First-principles data

Formula & Case & Theory & Remark & Energy change on moving the solute from a substitutional site in bulk Ru to the segregation site [eV] \\
\hline
Zn solute atom at the [0001]-tilt Σ7 (21$\bar{3}$0) symmetric GB in hexagonal close-packed Ru & replacing ruthenium 2.7 Å from the grain-boundary plane, one solute atom for every 0.61 nm² & DFT-r2SCAN & this method missed its lab check & -0.50 \\